Calculated properties

GW (G0W0@PBE) gives α-BeCl2 (Ibam) a computed minimum vertical band gap of 9.427 eV.
PBEsol+U predicts that Pb2HfTiO6 (P4/mmm) has a mh* (harmonic average over directions) of 0.429 m_e.